First-principles data

Formula	Symmetry	Method	Calculated lowest direct bandgap [eV]
CuNbPtS4	I-4	HSE06	1.62